| Compound | System | Method | Remark | Initial-state ΔBE(Zn 1s) vs. the Zn mean in the defect-free film [eV] | Initial-state ΔBE(Zn 1s) vs. the same atom without the defect [eV] |
|---|---|---|---|---|---|
| amorphous Ga-Zn oxide (Ga:Zn = 1:2) | Zn atom (bonded to 5 O; 3.78 Å from the defect) at interstitial H (charge -1; as a hydroxyl; nearest metals Ga at 2.3 Å, Zn at 2.4 Å, Ga at 2.6 Å, Ga at 2.7 Å and Zn at 2.8 Å) | DFT-r2SCAN | not checked against measurements; a learned potential made the glass; it may ionize in a larger cell; metals trap two of the electrons, and in HSE06 such forms are almost never as stable as charge +1; without the cell's charged background, about 0.2 eV higher per unit of positive charge; with the core hole its sign may differ | 0.25 | -0.05 |